Calculated properties

Calculations on a neutral lead-on-nickel antisite defect (Pb_Ni) in monoclinic Na2NiPbO4 (P2/m, No. 10) (32-site supercell) with GGA-PBEsol yield a cell spin magnetic moment of 6 μB and a maximum site-projected spin moment of 1.552 μB.